Within optB88-vdW//rev-vdW-DF2, the reaction CH3CHC(O)CHCHCHCH* + O* → CH3CHC(O)CHCHCHC* + OH* on Ir(111) (remark: not checked against measurements) is found to have a Δ_rE for separately adsorbed species of 0.30 eV.

The reaction [C4H9S]* + HfCl4 → Cl* + [C4H9S]HfCl3 at a full inhibitor layer of butanethiol (bound by BuSH + OH* → C4H9S* + H2O; 5.6 per nm²), less one molecule per cell, on OH-covered Cu₂O(100) (5.6 bridging OH per nm²), a model for native Cu oxide (1.43 nm² cell) was studied in optB88-vdW//r2SCAN+rVV10 (remark: not checked against measurements), where its ΔE_r for non-interacting reactants going to non-interacting products equals 1.44 eV.